Simulation summary

| Crystal | Functional | Result |
|---|---|---|
| GST124 (0001) (R-3m)/xenon (111) (Fm-3m) | r2SCAN+rVV10 with HSE06 band edges | valence offset (film less substrate) 3.37 eV |
| Pnma CaH2(011) on Ia-3 La2O3(110) | r2SCAN+rVV10 with HSE06 band edges | valence offset (film less substrate) 0.99 eV; conduction offset (film less substrate) 0.21 eV |